Computed values

Compound & System & Functional & Remark & O K-edge XAS onset energy averaged over 64 sites (at a cross section of 0.25 Mb, broadened by 1 eV, aligned to the experimental ZnO peak) [eV] & Lowest site-resolved O K-edge NEXAFS onset (64 sites, threshold of 0.25 Mb, spectra broadened by 1 eV and calibrated to the experimental peak of ZnO) [eV] & Onset energy E_onset of the O K absorption edge at 0.25 Mb (largest of 64 site values, 1 eV broadening, calibrated against the measured ZnO peak) [eV] & SD (1σ) of the O K-edge XANES onset energy over 64 sites [eV] & O K-edge absorption onset averaged over the 6 sites bonded to 2 Ga and 1 Zn (0.25 Mb threshold, 1 eV broadening, calibrated to the measured ZnO peak) [eV] & Mean O K-edge absorption onset over the 3 sites bonded to 3 Ga (cross-section threshold 0.25 Mb, 1 eV broadening, calibrated to the measured ZnO peak) [eV] \\
\hline
amorphous InGaZnO4 of low density (5.24 g/cm³) & random O atom, defect-free & r2SCAN with half a core hole & such values missed their lab check; a learned potential made the glass & 532.12 & 531.25 & 533.30 & 0.58 & 532.95 & 533.16 \\